First-principles data

r2SCAN+rVV10 run on amorphous SiO2 with 4.1 Si-CH3 per nm², etch step (*O)2Si(CH3)2 + H2O(g) → (*O)2Si(CH3)(OH) + CH4(g) (H2O replacing CH3), at the Si that starts bonded to O at 1.64, O at 1.65, C at 1.84 and C at 1.85 Å, whose 1.85 Å bond breaks, 1.45 nm² cell (remark: may include the release of crowding strain; one patch of a glass that a learned potential made; one site of one small amorphous model) finished: Si–O distance of the newly created bond at the product geometry = 1.63 Å
r2SCAN+rVV10 run on hydroxylated alpha-Al2O3 (0001) surface with 15.3 bridging OH groups per square nanometre, reaction O-H* + SiH2Cl2 → O-SiH2Cl* + HCl (first ligand exchange), 1.37 nm² cell finished: Si-O internuclear distance across the new bond in the optimized product structure = 1.82 Å
r2SCAN+rVV10 run on amorphous InGaZnO4 with 6.9×10¹⁴ OH/cm², reaction O-H* + O-SiMe2(NMe2)* → (O)2SiMe2* + HNMe2 (later ligand exchange; following O-H* + SiMe2(NMe2)2 → O-SiMe2(NMe2)* + HNMe2; the grafted Si is bonded to one O of the surface), 1.16 nm² cell (remark: may be largely strain; one patch of a glass that a learned potential made; other bonds change too) finished: Si-O internuclear distance across the new bond in the optimized product structure = 1.69 Å
r2SCAN+rVV10 run on silicon (111) with a full monolayer of CH3, one on each top-layer atom, etch step (*Si)3Si(CH3) + H2O(g) → (*Si)2Si(CH3)(OH) + *SiH (H2O breaking the Si-Si back bond), 1.15 nm² cell finished: Si–O distance of the newly created bond at the product geometry = 1.69 Å, Si–H distance of the newly created bond at the product geometry = 1.50 Å
r2SCAN+rVV10 run on hydroxylated m-ZrO2(-111), bridging OH coverage 4.5 nm⁻², reaction O-H* + SiMe3(NMe2) → O-SiMe3* + HNMe2 (SiMe3(NMe2) = (dimethylamino)trimethylsilane), 1.33 nm² cell finished: length of the Si-O bond created by the reaction, measured in the product = 1.65 Å
r2SCAN+rVV10 run on H-terminated Si0.5Ge0.5(100)-(2×1) with one H per dimer atom, etch step (*GeH)(*Si)2SiH + H2O(g) → (*Si)2SiH(OH) + *GeH2 (H2O breaking the Si-Ge dimer bond), at the Si that starts bonded to H at 1.49, Si at 2.35, Si at 2.36 and Ge at 2.46 Å, whose 2.46 Å bond breaks, 1.22 nm² cell (remark: one random arrangement of the alloy) finished: Si–O distance of the newly created bond at the product geometry = 1.66 Å, Ge–H distance of the newly created bond at the product geometry = 1.53 Å
r2SCAN+rVV10 run on a-Si2N2O (NH2: 1.7 nm⁻², OH: 3.4 nm⁻², NH: 3.4 nm⁻²), reaction O-H* + SiHCl3 → O-SiHCl2* + HCl, 1.18 nm² cell (remark: its edge-sharing tetrahedra may be unusually reactive; one patch of a glass that a learned potential made; the slab has a lower form) finished: length of the Si-O bond created by the reaction, measured in the product = 1.60 Å
r2SCAN+rVV10 run on amorphous HfO2 with 6.7 OH per nm², reaction O-H* + SiMe3(NMe2) → O-SiMe3* + HNMe2 (SiMe3(NMe2) = (dimethylamino)trimethylsilane), 1.19 nm² cell (remark: one patch of a glass that a learned potential made; other bonds change too) finished: length of the Si-O bond created by the reaction, measured in the product = 1.64 Å